Simulation summary

Ca₄H₇F (P-43m) was studied in PBEsol (remark: doubtful), where its static k value equals 10.0.
Within N12, Na₂Be₂PAs (P-6m2) is found to have a static k value of 11.7.